Computed values

rhombohedral In8PAs3Sb4 in R3m, rhombohedral was studied in r²SCAN (remark: without LO-TO splitting), where its maximum zone-center phonon frequency (no LO-TO splitting) equals 302 cm^-1. Within LDA, 1T-TiTe2 in P-3m1 (+3% shear strain between [1-100] and [11-20]) is found to have a lowest optical-branch frequency at the BZ center (negative for an imaginary mode) of 102.7 cm^-1. TiNbAs in P4/nmm (on the lattice of ScNbAs) was studied in HSE, where its density of states within about 0.2 eV of the Fermi energy equals 0.504 states/eV per atom. Within LDA, L12 Ag3In (shear strain of +2.25% between the [001] and [110] directions) is found to have a theoretical bandgap of 0.00 eV. tetragonal Ti3MoCuNi in I4/mmm, tetragonal was studied in MS-B86bl, where its theoretical bandgap equals 0.00 eV. tetragonal Na2LiInI4 in I4/mmm, tetragonal was studied in r²SCAN, where its orientationally averaged effective hole mass (harmonic average) equals 0.249 m_e. Within r²SCAN, trigonal In6As5N in P31m, trigonal (+1% biaxial strain parallel to (10-10)) is found to have a lowest optical-branch frequency at the BZ center (negative for an imaginary mode) of 46.97 cm^-1. Within r²SCAN, tetragonal BaCuGaSn2 in I4mm, tetragonal is found to have a phonon-induced electrical resistivity parallel to the basal plane at room temperature of 13.73 micro-ohm cm, a c-axis electron-phonon resistivity at room temperature of 35.40 micro-ohm cm, an electron-phonon coupling parameter of 0.393 and an electron mean free path (EMFP) at room temperature of 10.11 nm.